First-principles data

r²SCAN gives ZrSnO4 (Cmmm) a net magnetization of 0.0 Bohr magnetons per atom.
r²SCAN predicts that InAlSe2S (Cc) has a net magnetization of 0.0 Bohr magnetons per atom.